DFT results

- tetragonal Ag5ZrSc4 (P4/mmm), (110) surface, 4.7 Å thick: r2SCAN E_surf 1.28 J/m^2
- tetragonal Ta2La3N6 (I4/mmm), (101) surface, 7.9 Å thick: r2SCAN E_surf 1.32 J/m^2